Computed values

crystal; case; method; remark; combined contribution of all hafnium atoms to the net spin magnetisation [electrons]; combined contribution of all oxygen atoms to the net spin magnetisation [electrons]
ferroelectric orthorhombic hafnia; complex formed by a Hf vacancy defect and an O vacancy defect (VHf–VO), -1 charge state, spin-1/2, at the O site with 3 Hf neighbors at an average distance of 2.10 Å, near-C1 symmetry; DD-PBE0 on HSE06 geometries; "this charge is never the stable one; the electron may be partly the host's own"; -0.03; 1.03